First-principles data

monoclinic PaCo2Tl3O6 (C2/m) / r2SCAN+U / largest spin moment within a sphere 2.63 μB
orthorhombic Fe2Y5Te2 (Cmcm) / r2SCAN+rVV10 / largest spin moment within a sphere 2.35 μB